Calculated properties

We ran DFT-PBE on tetragonal Sr<sub>2</sub>NiWO<sub>6</sub> (strontium nickel tungstate) (space group I4/m, #87) and found that its formation energy is -2.32 eV/atom.